Crystal & Symmetry & Functional & Excited-electron lifetime at 2 eV from one-shot GW [fs] & Electron λ_inel (2 eV, G₀W₀) [nm] & Electron λ_inel (5 eV, G₀W₀) [nm] & τ_h at 2 eV (G₀W₀) [fs] & Inelastic scattering length of holes at 2 eV in the G0W0 approximation [nm] \\
\hline
CrB-type YSi & Cmcm, #63 & G0W0@r2SCAN & 6.43 & 4.1 & 0.9 & 7.8 & 1.9 \\
A15 V3Sb & Pm-3n & G0W0@r2SCAN & 6.5 & 1.2 & 0.5 & 4.2 & 0.8 \\